Computed values

BiCo2BP2O10 (space group P21/m) by r²SCAN+U -> B_0 117 GPa
LiSbS (101) (space group P4/nmm) by r²SCAN+rVV10 -> valence band maximum below the vacuum level 4.38 eV
Co3CuN (111) (space group Pm-3m) by r²SCAN -> surface formation energy 1.99 J/m²
NiAuSb4 (space group P21/c) by r²SCAN -> modulus of rigidity 45 GPa, modulus of elasticity in tension 115 GPa
MgSi23 (space group Pm-3n) by r²SCAN -> density 2.10 g/cm³, E_hull (compound itself excluded from the hull) 128 meV/atom, energy of cohesion 4.43 eV per atom, electronic DOS g(E_F) 0.06 per eV per atom
Zr4C3O (space group Cmmm), (010) surface by r²SCAN -> surface formation energy 1.65 J/m²
InGa7As8 (space group F-43m), temperature: 600, bands: hse06, carriers: holes, doping: 19 by strained cells' levels (r²SCAN, without spin-orbit coupling) -> valence-band deformation potential 2.1 eV
TbCu4Al8 (space group I4/mmm) by r²SCAN -> B_0 114 GPa
TiSn2O4 (space group P42/mbc) by r²SCAN -> electronic dielectric permittivity ε_el (r2SCAN meta-GGA) 6.48
RbNaSnTe5 (space group I4/mcm) by r²SCAN+rVV10 -> density 5.38 g/cm³, E_hull (compound itself excluded from the hull) -8 meV/atom, energy of cohesion 2.85 eV per atom
Ca3Al2N4 (space group C2/c), (100) surface by r²SCAN -> surface formation energy 1.14 J/m²
MgHgSn2P4 (space group I-4) by HSE06+D3 -> theoretical lowest direct bandgap 1.55 eV, density 5.05 g/cm³, E_hull (compound itself excluded from the hull) 53 meV/atom
NbSb (space group Cmcm) by r²SCAN -> modulus of rigidity 73 GPa, modulus of elasticity in tension 185 GPa
Mg3ZnSe4 (space group Pmn21), temperature: 300 by Boltzmann equation in r²SCAN -> orientation-averaged phonon thermal conductivity at 300 K from r²SCAN Boltzmann transport calculations 12.32 W/m-K, smallest principal value of the lattice thermal conductivity tensor at 300 K from the Boltzmann transport equation with r²SCAN 12.08 W/m-K, highest-to-lowest directional ratio of lattice thermal conductivity κ_l at 300 K obtained by solving the BTE with r2SCAN force constants 1.04, mean relative phonon linewidth at 300 K (r2SCAN) 0.8 %, r2SCAN coherence fraction κ_C/(κ_P + κ_C) at 300 K 1.10 %
PuSb (space group P4/mmm) by r²SCAN, for the best-conducting or the mean polarisation (remark: above a zero of ε1 at 1.02 eV that is too damped to count) -> energy of the first plasmon for the polarisation of highest conductivity or averaged over polarisations 14.41 eV
Be2PbSiAs4 (space group I-4) by Boltzmann equation in r²SCAN (remark: without scattering by electrons) -> highest-to-lowest directional ratio of lattice thermal conductivity κ_l at 300 K obtained by solving the BTE with r2SCAN force constants 1.22, smallest principal value of the lattice thermal conductivity tensor at 300 K from the Boltzmann transport equation with r²SCAN 19.61 W/m-K, mean phonon thermal conductivity at 300 K calculated with the r2SCAN functional 22.54 W/m-K
Li2Cu3Ge (space group R-3m) by r²SCAN -> atomic volume 13.8 Å³/atom
dihafnium selenide (space group Pnnm), wavelength: 633, thickness: 10 by r²SCAN+rVV10 -> average C_abs/V of a small sphere in water (λ = 400–700 nm) 13.5 μm² per μm³, average C_abs/V of a small sphere in water (λ = 700–1350 nm) 5.1 μm² per μm³, average interband ε_2 from 800 to 2500 nm 32.4
Mg2OS (space group Pmmn) by r²SCAN -> B_0 100 GPa
Sc2GeS (space group R-3m) by r²SCAN -> r2SCAN λ⟨ω²⟩ with spin-orbit correction where applied 119 meV², logarithmic average phonon frequency ω_log in r2SCAN, including any spin-orbit correction 22.5 meV
D019 Ti3Ga (10-10) by PBEsol -> work function φ 4.11 eV
AgAlSnS4 (space group Imma) by r²SCANh -> atomic volume 20.5 Å³/atom
ZnIn2GeAs4 (space group I-42m), temperature: 300, grain: 20, mass of: Zn, mass: 30.0 by Boltzmann equation in r²SCAN+rVV10, with Zn's mass set to 30 -> average lattice thermal conductivity at 300 K (BTE, r2SCAN) with the atomic mass of one element changed 14.29 W/m-K, lattice thermal conductivity along the most conductive direction at 300 K (BTE, r2SCAN, atomic mass of one element changed) 14.52 W/m-K, lattice thermal conductivity along the least conductive direction at 300 K (BTE, r2SCAN, one element's atomic mass modified) 13.82 W/m-K, r2SCAN-BTE phonon thermal conductivity anisotropy factor (highest/lowest direction) at 300 K after changing the atomic mass of one element 1.05, κ_lat (avg., isotopically pure, 300 K, r2SCAN-BTE, mass of one element modified) 14.39 W/m-K, mean relative phonon linewidth at 300 K (BTE, r2SCAN, one element's mass changed) 0.79 %
AcBi (space group Fm-3m), temperature: 300, mass of: Bi, mass: 74.9 by Boltzmann equation in PET-OMat, on a structure that the potential relaxed and DFT didn't, with Bi's mass set to 74.9 -> κ_lat anisotropy (max/min) at 300 K from the phonon BTE using an ML potential, with mass substitution on one element 1.00, average phonon linewidth-to-frequency ratio at 300 K from the Boltzmann transport equation using a machine-learned potential with the mass of one element altered 0.90 %, wave-like tunneling fraction of κ_L at 300 K from the Boltzmann transport equation with a machine learning potential and one element's atomic mass altered 0.00 %, MLP-BTE ratio of four-phonon to total scattering for heat-conducting modes at T = 300 K, with the mass of one atomic species altered 19.0 %, mean free path above which phonons carry half of the heat at 300 K (Boltzmann transport equation, machine-learned potential, altered mass for one element) 65.1 nm
nickel pyrovanadate (space group P21/c) by r²SCAN+U, Reuss's bound at 300 K -> K_R (300 K, r2SCAN+U) 112.5 GPa
TcIn (space group I4/mmm) by r²SCAN+rVV10 -> formation energy per atom -0.07 eV per atom
Na3MoN3 (space group Cc) by HSE06, on the structure from r²SCAN -> HSE06 electronic dielectric constant 4.38
alpha-copper gallium oxide by DD-r²SCANH with spin-orbit coupling -> DD-r²SCANH direct–fundamental gap difference E_g,dir − E_g 1.30 eV
SrPbTi2O6 (space group Amm2), gap: HSE06, wavelength: 633, pitch: 285, height: 316 by r²SCAN with the gap of HSE06, with independent particles -> n (film, λ = 633 nm) 2.41, film extinction coefficient at 633 nm 0.00
fluorite thorium dioxide by r²SCAN+rVV10 -> B_0 205 GPa; vs expt.: bulk modulus = 193 GPa (298 K)
La4BiSe3 (space group R-3m) by r²SCAN -> formation energy per atom -2.00 eV per atom
La2HgS4 (space group C2/m) by r²SCAN -> theoretical band gap E_g 2.52 eV